DFT results

formula; space group; functional; unit cell dimension a [Å]; cell length c [Å]; D_calc [g cm⁻³]; ⟨dNN⟩ [Å]
HfTaS3Se; P3m1; r2SCAN+rVV10; 3.533; 11.96; 6.869; 2.525